Simulation summary

crystal; system; functional; remark; Dy solution energy with bixbyite Dy2O3 as the Dy source and monoclinic ZrO2 as the sink [eV per Dy]
polar o-phase (Pca21) ZrO2 (001) film with 6 layers of metal ions and vacuum on both sides; P along [001], 1×2 supercell, 2 each of OH⁻ on the (+) polar surface and H⁺ on the (−) polar surface, Zr-site doping with 2 Dy plus 1 O vacancy per 53 Å² supercell, Dy in cation layer 1 counted from the (+) surface; one-shot HSE06 on r2SCAN+rVV10 orbitals and geometries; "not checked against measurements; includes a lasting rearrangement of the host"; -0.230